According to optB88-vdW//r²SCAN+rVV10, the reaction Mo(C6H6)2 → C12H11Mo* + H* (by C-H scission) at a full inhibitor layer of acetic acid (bound by AcOH → C2H3O2* + ½ H2; 7.4 per nm²), less one molecule per cell, on W(110) (clean surface) (A = 1.48 nm² per cell) (remark: not checked against measurements; a higher saddle may lie on the way; a lower path may exist; a spectator ligand has slipped on or left its metal; a structure isn't fully relaxed) has a saddle-point energy relative to the isolated reactants of 3.99 eV and an inhibitor-induced shift in transition-state energy (inhibited minus uninhibited surface, each at its best site) of 6.85 eV.
According to r²SCAN+rVV10, the reaction RuO4 → RuO4* (between the inhibitors) at a full inhibitor layer of butanethiol (bound by BuSH → C4H9S* + ½ H2; 5.7 per nm²) on Ru(0001) (clean surface) (A = 1.57 nm² per cell) (remark: not checked against measurements; the inhibitors move aside, over an unknown barrier; the top may be a constrained point on the way into the layer) has a saddle-point energy relative to the isolated reactants of 0.16 eV.
According to optB88-vdW//r²SCAN+rVV10, the reaction [C4H7O2]* + MoCl5 → Cl* + [C4H7O2]MoCl4* at a full inhibitor layer of butanoic acid (bound by nPrCOOH + OH* → C4H7O2* + H2O; 4.5 per nm²), less one molecule per cell, on amorphous Al$_{2}$O$_{3}$ film surface with an areal OH density of 7.2/nm² (A = 1.11 nm² per cell) (remark: not checked against measurements; an unconfirmed saddle; one patch of a glass that a learned potential made; the reference layer relaxed to a lower form; the slab has a lower form) has a saddle-point energy relative to the isolated reactants of 0.24 eV and an activation barrier from the adsorbed state of 1.80 eV.
At the rev-vdW-DF2//r²SCAN+rVV10 level, the reaction [C4H9S]* + AlEt3 → Et* + [C4H9S]AlEt2 (AlEt3 = triethylaluminium) at a full inhibitor layer of butanethiol (bound by BuSH → C4H9S* + ½ H2; 5.9 per nm²), less one molecule per cell, on Mo(110) (clean surface) (A = 1.54 nm² per cell) (remark: not checked against measurements; a higher saddle may lie on the way; from a constrained structure, not a true saddle; the top may be a constrained point on the way into the layer) shows a saddle-point energy relative to the isolated reactants of 1.69 eV.